DFT results

According to rev-vdW-DF2, Al(N(CH3)2)(Cp)* → Al(Cp)* + N(CH3)2* on Al/Co-terminated CoAl(110) (remark: this method puts whole depositions too far uphill) has a reaction energy with each species adsorbed separately of 0.34 eV. According to rev-vdW-DF2//r2SCAN+rVV10, the reaction Ga(C2H5)2* → GaC2H5* + H* + C2H4(g) (β-hydride elimination; the group's β H atom goes to a surface Si atom that is three or more bonds from its site) at the two atoms of one dimer (Si-Ga(C2H5)2 and Si-H) on clean Si(001)-(2×1) apart from the reaction site (2.36 nm² cell) (remark: not checked against measurements; the initial surface has a lower form; the surface rearranged as it relaxed) has a ΔE_rxn (separated products) of -0.03 eV and a reaction energy ΔE before by-product desorption, products adsorbed of -0.40 eV. At the RPBE//rev-vdW-DF2 level, the H-transfer step from adsorbed NHN to the Ir(211) surface, NHN* → N2* + H* (remark: not checked against measurements) shows a reaction energy with each species adsorbed separately of -1.11 eV. According to optB88-vdW//rev-vdW-DF2, the elementary step SiH2* + * → SiH* + H* on NbSi2(10-12) with Si termination (remark: not checked against measurements) has a reaction energy with each species adsorbed separately of -0.39 eV. At the HSE06-D3(BJ)//r2SCAN+rVV10 level, the reaction [C5H7O2]* + Mo(MeCp)(CO)2(NO) → [C5H7O2]Mo(MeCp)(CO)(NO)* + CO (Mo(MeCp)(CO)2(NO) = dicarbonyl(methylcyclopentadienyl)(nitrosyl)molybdenum) at a full inhibitor layer of acetylacetone (enol) (bound by Hacac + NH2* → C5H7O2* + NH3; 3.4 per nm²), less one molecule per cell, on NH2/NH-terminated amorphous Si3N4 (4.3 NH2/nm², 4.3 NH/nm²) (1.16 nm² cell) (remark: not checked against measurements; its edge-sharing tetrahedra may be unusually reactive; one patch of a glass that a learned potential made; the slab has a lower form) shows a ΔE_rxn (separated reactants → adsorbed products) of 0.31 eV and a net reaction energy with reactants and products at infinite separation of 0.55 eV. According to optB88-vdW//rev-vdW-DF2, the reaction Al(N(CH3)2)2* + TiCpCl3* → Al(N(CH3)2)2Cl* + TiCpCl2* on Al-terminated Al3Ti(110) (remark: this method puts whole depositions too far uphill) has a reaction energy with each species adsorbed separately of -1.12 eV. According to r2SCAN+rVV10//rev-vdW-DF2, dissociation of adsorbed Ni(CH3CH(CH3)NCHCHNC(CH3)CH3) into adsorbed Ni and adsorbed CH3CH(CH3)NCHCHNC(CH3)CH3 on Ni/Si-terminated NiSi(111) (remark: this method puts whole depositions too far uphill; the surface itself rearranges) has a reaction energy with each species adsorbed separately of -0.28 eV. According to r2SCAN+rVV10, the reaction [C4H10O3P]* + Mo(CO)6 → [C4H10O3P]Mo(CO)5* + CO at a full inhibitor layer of butylphosphonic acid (bound by BuPO3H2 + OH* → PC4H10O3* + H2O; 3.4 per nm²) on amorphous SiO2 with 4.1×10¹⁴ OH/cm² (1.45 nm² cell) (remark: not checked against measurements; one patch of a glass that a learned potential made; the slab has a lower form) has a ΔE_rxn (separated reactants → adsorbed products) of 0.43 eV. At the r2SCAN on r2SCAN+rVV10 geometries level, the reaction Hf-O + HCl → Hf-Cl + H-O of one molecule with one Hf-O bond in glassy HfO2 (at one 2.21 Å bond picked for a low transition state, with the attacked Hf bonded to 7 O, and the leaving O to 3 Hf at angles of 93° and 122° to the bond) (remark: the same calculation in r2SCAN+rVV10 missed its lab check on reaction energies; a learned potential made the glass; other bonds change too; the search is unsure in glasses with a metal; the molecule falls apart with no barrier; the attacked bond doesn't fully break; includes a lasting rearrangement of the glass) shows a reaction energy relative to the gas-phase molecule and the pristine glass (negative = exothermic) of 1.09 eV. According to optB88-vdW//r2SCAN+rVV10, the reaction SiMe3Cl → SiMe3* + Cl* (SiMe3Cl = chlorotrimethylsilane) on amorphous Al2O3 with 7.2×10¹⁴ OH/cm² (1.11 nm² cell) (remark: not checked against measurements; one patch of a glass that a learned potential made; the slab has a lower form) has a ΔE_rxn (separated reactants → adsorbed products) of -0.51 eV. According to RPBE//rev-vdW-DF2, the reaction Mo(C6H6)* + O* → Mo(cyclo[CCHCHCHCHCH])* + OH* on Mo(110) (remark: this method puts whole depositions too far uphill) has a reaction energy with each species adsorbed separately of 0.74 eV. According to optB88-vdW//rev-vdW-DF2, the reaction NH3* + O* → NH2* + OH* on Al/Rh-terminated RhAl(110) (remark: not checked against measurements) has a reaction energy with each species adsorbed separately of 0.27 eV.